DFT results

crystal, space group, functional, remark, net spin moment [μB/atom], experiment
SnHfCo2O6, Pba2, r2SCAN+U+rVV10, -, 0.00, -
Zn2FeHf, R3m, DFT-r2SCAN, the magnetic order is undecided, 0.36, -
B20 MnSi, -, DFT-PBEsol, -, 0.46, "saturation moment per atom 0.2 μB (B20, spontaneous moment per Mn; helimagnetic in zero field)"
GaSmRbH7, P-1, DFT-r2SCAN, 4f moments left out, 0.00, -
Zn2Ba3O5, C2/m, DFT-r2SCAN, -, 0.00, -
TiBaCs2S5, P21, rev-vdW-DF2, -, 0.00, -
ordered GaTe0.5Se0.5, R3m, r2SCAN+rVV10, -, 0.00, -
IrLi4O4, I4/m, DFT-r2SCAN, -, 0.00, -